DFT results

KNb8O14 (P2/m)
functional: DFT (r2SCAN)
remark: the magnetic order is undecided
net magnetic moment μ: 0.04 Bohr magnetons per atom

Ga23TaB8N32 (P1)
functional: hybrid DFT (HSE06)
mass per unit volume: 5.73 g/cm3

Ag2HgSnTe3S (Cm)
functional: r²SCAN+rVV10
net magnetic moment μ: 0.00 Bohr magnetons per atom

Cu17AlP9(100) surface (I-4m2)
functional: DFT (r2SCAN)
vacuum work function: 5.00 eV

Mg2PdF6(110) surface (P42/mnm)
functional: DFT (r2SCAN)
IP: 7.16 eV

TiMoN2 (R-3m)
functional: DFT (r2SCAN)
bulk modulus B0: 325 GPa

Bi2GeS4 (R-3m)
functional: HSE06+D3
theoretical minimum direct band gap: 1.04 eV
theoretical band gap with SOC: 0.56 eV
mass per unit volume: 6.35 g/cm3
ΔE vs. competing phases: 75 meV atom⁻¹

Pt5SnBi(001) surface (I4/mmm)
functional: RPBE
RPBE molecular adsorption energy of O2: -0.08 eV

AgBi2Te4 (R-3m)
functional: r²SCAN+rVV10
modulus of rigidity (G): 10 GPa
E: 28 GPa

ThMn7Pt24 (Pm-3m)
functional: DFT (r2SCAN)
modulus of rigidity (G): 76 GPa
E: 203 GPa

Cs2NbI4F2(213) surface (I4/mmm)
functional: r²SCAN+rVV10
E_surf: 0.15 J m⁻²

alpha-TeO2
functional: hybrid DFT (HSE06)
theoretical bandgap: 4.16 eV
measured: optical gap = 3.75 eV (α)

Th7Co4Ge2Si7 (Pm)
functional: DFT (r2SCAN)
mean atomic volume: 20.6 Å³ per atom

Bi2In3O4F7 (P2/c)
functional: hybrid DFT (HSE06)
theoretical minimum direct band gap: 3.74 eV

CoNi2Ir5 (P-4m2)
functional: DFT (r2SCAN)
mean atomic volume: 13.0 Å³ per atom

TiIrGa5 (P4/mmm)
functional: DFT (r2SCAN)
modulus of rigidity (G): 40 GPa
E: 109 GPa

TiWO4 (P2/c)
functional: r²SCAN+U
theoretical minimum direct band gap: 1.21 eV

Zr2Fe3Ni (P1), (101) surface
functional: DFT (r2SCAN)
E_surf: 2.32 J m⁻²

AgPt5F28 (P-1)
functional: DFT (r2SCAN)
mass per unit volume: 4.91 g/cm3
ΔE vs. competing phases: 5 meV atom⁻¹
cohesive energy of the solid: 2.96 eV/atom
Fermi-level density of states: 0.45 per eV per atom

chalcopyrite MgGeSb2
functional: r²SCAN+rVV10
E_form: -0.11 eV/atom

BaCaTi2O6(100) surface (Pmc21)
functional: DFT (r2SCAN)
E_surf: 1.08 J m⁻²

TiBeSi (Pnma)
functional: DFT (r2SCAN)
net magnetic moment μ: 0.00 Bohr magnetons per atom

TiSnS2 (P-3m1), (0001) surface
functional: r²SCAN+rVV10
vacuum work function: 5.73 eV

Ba4Pt2HfTiO12 (P-3m1)
functional: r²SCAN+rVV10
mean atomic volume: 13.7 Å³ per atom